Calculated properties

Within DD-PBE0 on HSE06 geometries, Y on Zr's site next to a vacancy of O in monoclinic ZrO2 (space group P21/c) (charge 0, spin 1/2, on the O site with 3 Zr at a mean 2.09 Å, about C1 symmetry, nucleus: Zr with 7 O at 2.06 to 2.27 Å, 3.4 Å from the atom with the most spin) (remark: not checked against measurements) is found to have a ⁹¹Zr quadrupole coupling constant C_Q of -27.0 MHz.
Within r2SCAN on r2SCAN+rVV10 geometries, intact adsorbed HNEtMe on Mo(110) (clean surface) (adsorbed at a surface density of 0.89 × 10¹⁴ per cm²) is found to have a surface work function in the presence of the adsorbate of 3.64 eV.
An interstitial Pt atom in monoclinic arsenic(III) selenide (space group #12) (each chemical potential set to the energy per atom of the pure element) was studied in rev-vdW-DF2 with HSE06 band edges (remark: a lower state may be missing; not checked against measurements), where its formation energy (E_F = E_g/2) equals 0.93 eV and its defect charge state q (E_F at midgap) equals -2 e.
Within ωB97M-V/SMD//B3LYP-D4, the first intermediate in the aqueous cleavage of the Si-Sb bond of Si(OH)3-SbH2 (a cluster model of antimony-doped silicon) by OH⁻ (3 further explicit waters, etchant at 1 mol/L, associative path; at this point: adduct) is found to have a Wiberg index of the scissile Si–Sb bond to the leaving group of 0.63, an IAO net charge q(Si) of the central atom of 1.66 e and an IAO charge q(Sb) of the leaving atom of -0.18 e.
dissociation of adsorbed CH3OH into adsorbed CH3 and OH on Rh(211) with 1.7 ethylcyclopentadienyl (EtCp) per nm² already adsorbed (1.78 nm² of surface per periodic cell) was studied in rev-vdW-DF2 (remark: a lower path, on which other bonds change too, may exist), where its length of the breaking C-O bond in the transition state equals 2.08 Å, its ν‡ (magnitude of the imaginary frequency, fixed slab) equals 539 cm^-1, its Q_ads^TS (Bader, net) equals -0.24 e and its zero-point energy contribution to the forward activation barrier equals -0.12 eV.
the reaction Ir(CH2CHCHCH2)(Cp)* → Ir(Cp)* + CH2CHCHCH2* on Ir(111) precovered with 5.6 NH per nm² (1.61 nm² of surface per periodic cell) was studied in harmonic transition-state theory on RPBE//rev-vdW-DF2 (remark: the layer rearranges into a lower form than its reference; the layer has a lower arrangement that the search missed; counts from the reactant's rearranged layer; the top may be too high, as its layer is in a higher form than the reactant's; the search may have missed a lower arrangement of the layer; DFT didn't follow the whole path; may be too fast, as any rise to the separated fragments isn't counted; the reactant is unbound in this method, so this means little), where its base-10 logarithm of the forward reaction rate constant in s⁻¹ at 200 °C equals -17.1, its base-10 logarithm of the forward reaction rate constant in s⁻¹ at 300 °C equals -11.7 and its base-10 logarithm of the forward reaction rate constant in s⁻¹ at 400 °C equals -7.9.
Within r²SCAN, a defect pair of an interstitial H atom and a missing As atom in CuAu-type InGaAs2 (In and Ga in alternate (001) planes (the real alloy is mostly random), charge +2, C2v symmetry, local vibrational mode: the 2nd highest of 3, a bend or wag of H across its bonds to In and In) (remark: the structure may be metastable in r2SCAN) is found to have a KE(defect H)/KE(mode) of 0.99 and a tilt of the defect H atom's oscillation direction away from the c-axis of 0 °.
A free-standing 0.67 nm thick (100) film of NbP (space group I41md) (4 atomic layers, with 2.6 F atoms/nm² adsorbed in an ordered layer on the top face) was studied in r²SCAN, where its z(F) − z(highest film atom) equals 1.08 Å and its minimum distance between adsorbed F and its nearest Nb neighbor equals 2.27 Å.
The band of the scissor of CH2 bonded to C and Ru (mixed with the C-C stretch of CH2 bonded to C and Ru; antisymmetric deformation of CH3 bonded to C; 2 modes per cell) at the reacting site after the step O-H* + Ru(EtCp)(dmpd) → O-Ru(dmpd)* + EtCpH (dmpd = 2,4-dimethylpentadienyl) on OH-terminated α-cristobalite SiO2(101) with 4.9 single Si-OH groups per nm² (cell covering 1.6 square nanometres) was studied in r2SCAN+rVV10 (remark: not checked against measurements; the product may have lower forms), where its IR intensity per cell from the dynamic dipole normal to the surface equals 0.6 km/mol.
Within RPBE, an unsaturated bond on a Si atom bonded to three O atoms, close to the interface of SiO2 on Si0.75Ge0.25(110) strained to match Si (4.3 Å into the amorphous SiO2 from interface 2, total charge 0, reaction: Si-H + HCl → Si-Cl + H2) (remark: one path at one site in one model; not checked against measurements) is found to have an E(TS) w.r.t. isolated passivated site (q = 0) + gas-phase HCl of 2.87 eV, an energy of the reaction end point, taking the isolated charge-neutral passivated site plus HCl(g) as zero of 0.38 eV and a reaction energy from isolated reactants to isolated products of 0.00 eV.
Within r2SCAN+rVV10, the etch step (*N)Si(OH)3 + H2O(g) → *NH + Si(OH)4(g) (H2O breaking the last Si-N back bond; once the site has reacted with 2 H2O) on NH2/NH-terminated a-Si3N4 (4.3 NH2 nm⁻², 4.3 NH nm⁻²) (Si site with initial Si-O bond lengths of 1.63, 1.64 and 1.64 Å and Si-N of 1.71 Å, cleavage of the 1.71 Å bond, 1.16 nm² surface cell) (remark: one patch of a glass that a learned potential made; one site of one small amorphous model; the surface is metastable, as it has a lower form) is found to have a theoretical energy gap E_g of the thin slab with its surface states prior to the reaction of 3.98 eV.
An O atom (bonded to 3 In; to 4 In without the defect; 3.39 Å from the defect) at interstitial H (charge +1; as a hydroxyl; nearest metals Ga at 2.3 Å, In at 2.5 Å, Ga at 2.8 Å, In at 2.9 Å and Zn at 3.0 Å) in amorphous InGaZnO_x (In/Ga/Zn molar ratio 5/1/3) was studied in HSE06 on r2SCAN geometries (remark: such values missed their lab check; a learned potential made the glass; includes a lasting rearrangement of the glass), where its NQCC C_Q for ¹⁷O equals 4.69 MHz.
Within r2SCAN+rVV10 on rescaled rev-vdW-DF2 geometries, Ni substituting for one Ti atom at a depth of 0.8 Å in Si/Ti-terminated TiSi(210) (b < c < a setting) (remark: the same calculation in rev-vdW-DF2 missed its lab check on pure metals) is found to have a formation energy of substitutional Ni with respect to elemental solid Ti and ferromagnetic bulk Ni of 1.69 eV and a ΔE_seg (this site minus the equivalent site at 5.1 Å depth) of -0.73 eV.
The 21 non-hydroxyl O atoms (those within 4 Å of the defect) at an O vacancy holding two H (charge +2; as one H on metal and a hydroxyl; the missing O was bonded to 2 In and 2 Zn; nearest metals Zn at 1.9 Å, In at 2.4 Å, Zn at 2.7 Å, In at 2.7 Å and Zn at 3.1 Å) in amorphous InZnO_x (In/Zn = 1/2) was studied in r²SCAN (remark: not checked against measurements; a learned potential made the glass; without the cell's charged background, about 0.2 eV higher per unit of positive charge), where its mean initial-state ΔE_B(O 1s) relative to the same atoms with no defect equals 0.13 eV.
A Be-for-Sc substitution in C-type scandium(III) oxide (24d site, 6-fold O coordination, mean distance 2.12 Å) was studied in r2SCAN with HSE06 band edges (remark: this method missed its lab check), where its highest stable charge q equals 3 e and its minimum stable charge q_min equals -1 e.
Within DD-r2SCAN, a C-for-O substitution in corundum (aluminium oxide) (net spin moment: 0 μB for charge +4, 1 μB for charge +3) (remark: it has rearranged away from the named sites; the same atoms are lower as another defect; an unsure charge correction; such values missed their lab check) is found to have a vertical optical emission energy, conduction band to defect, charge +4 before capture of 5.67 eV, a vertical photoionization energy for electron emission from charge state +3 of 9.58 eV, a vertical PL energy, valence band hole captured by the defect at q = +3 of 0.57 eV and a vertical optical ionization energy, hole to the valence band, initial charge state +4 of 4.48 eV.